First-principles data

Ni<sub>7</sub>Al (Fm-3m, no. 225), (110)-oriented surface
functional: r2SCAN meta-GGA
work function: 4.46 eV

RhCuGa2 (Cmme), (111) surface
functional: r2SCAN+rVV10
work function: 4.55 eV

L10 PdZn (P4/mmm, no. 123), (101)-oriented surface
functional: r2SCAN meta-GGA
work function: 4.73 eV

Ti2Os4SnGe (P4/mmm), (111) surface
functional: r2SCAN meta-GGA
work function: 4.03 eV

MgCuGe (P4/nmm), (001) surface
functional: r2SCAN meta-GGA
work function: 4.06 eV

Rh<sub>2</sub>TiAl (I4/mmm, no. 139), (112)-oriented surface
functional: r2SCAN meta-GGA
work function: 4.49 eV

MnRhPdGa (P2<sub>1</sub>/m, no. 11), (100)-oriented surface
functional: r2SCAN meta-GGA
work function: 4.69 eV

La<sub>2</sub>NS (R-3m, no. 166), (10-17)-oriented surface
functional: DFT (PBEsol)
work function: 2.25 eV

Ti<sub>2</sub>Tl<sub>2</sub>N (P6<sub>3</sub>/mmc, no. 194), (0001)-oriented surface
functional: r2SCAN meta-GGA
work function: 4.41 eV

Y<sub>2</sub>OsIr<sub>3</sub> (R-3m, no. 166), (21-31)-oriented surface
functional: r2SCAN meta-GGA
work function: 3.56 eV

Ni3InGa2 (P6/mmm), (0001) surface, another cut, no spin
functional: r2SCAN meta-GGA
work function: 4.35 eV

Ta<sub>4</sub>GaPb<sub>2</sub> (I4/mmm, no. 139), (001)-oriented surface
functional: r2SCAN meta-GGA
work function: 4.18 eV

DyMg (Pm-3m), (210) surface
functional: r2SCAN meta-GGA
work function: 3.27 eV

ZrSn<sub>2</sub> (Cmcm, no. 63), (111)-oriented surface
functional: r2SCAN meta-GGA
work function: 4.27 eV

Ti<sub>5</sub>Ga<sub>2</sub> (Imma, no. 74), (105)-oriented surface
functional: DFT (PBEsol)
work function: 3.98 eV

Mg<sub>2</sub>Zr<sub>3</sub>N<sub>5</sub> (C2/m, no. 12), (001)-oriented surface
functional: r2SCAN meta-GGA
work function: 2.48 eV

Co<sub>2</sub>FeAl (P4/mmm, no. 123), (110)-oriented surface
functional: r2SCAN meta-GGA
work function: 4.75 eV

B2 ScRu (Pm-3m), (210) surface
functional: r2SCAN meta-GGA
work function: 3.72 eV

rhombohedral antimony, (01-12)-oriented surface
functional: r2SCAN+rVV10
work function: 4.26 eV
experimental value: Sb (rhombohedral, R-3m): work function 4.6 eV

Y<sub>3</sub>Zr<sub>2</sub>Sn<sub>2</sub>Ge (Cmcm, no. 63), (111)-oriented surface
functional: r2SCAN meta-GGA
work function: 3.30 eV

Hf<sub>2</sub>Sb (I4/mmm, no. 139), (114)-oriented surface
functional: DFT (PBEsol)
work function: 3.95 eV

La<sub>3</sub>As<sub>2</sub>S (Immm, no. 71), (103)-oriented surface
functional: r2SCAN meta-GGA
work function: 2.73 eV

Zr2AlN (P63/mmc), (10-10) surface
functional: r2SCAN+rVV10
work function: 3.72 eV

W<sub>2</sub>Pt<sub>2</sub>C (P6<sub>3</sub>/mmc, no. 194), (0001)-oriented surface
functional: r2SCAN meta-GGA
work function: 4.98 eV

Ba<sub>2</sub>NiPt<sub>2</sub> (P-3m1, no. 164), (0001)-oriented surface
functional: r2SCAN meta-GGA
work function: 2.65 eV

VRu<sub>3</sub>Ir<sub>3</sub> (P6<sub>3</sub>/m, no. 176), (21-31)-oriented surface
functional: r2SCAN meta-GGA
work function: 5.02 eV

η2-CuAl (C2/m), (31-2) surface
functional: r2SCAN meta-GGA
work function: 4.36 eV

Y2CuAl3 (P63/mmc), (10-12) surface
functional: r2SCAN meta-GGA
work function: 3.18 eV

Li<sub>2</sub>Rh<sub>2</sub>ZnAl<sub>2</sub>Si (P-4m2, no. 115), (001)-oriented surface
functional: r2SCAN meta-GGA
work function: 3.48 eV

Hg<sub>3</sub>Nb<sub>13</sub>N<sub>12</sub> (P-6m2, no. 187), (0001)-oriented surface
functional: r2SCAN meta-GGA
work function: 4.51 eV

Pt<sub>2</sub>Cu (C2/m, no. 12), (13-1)-oriented surface
functional: r2SCAN+rVV10
work function: 5.53 eV

AgSb2Se6 (P-31m), (2-1-12) surface
functional: r2SCAN+rVV10
work function: 5.40 eV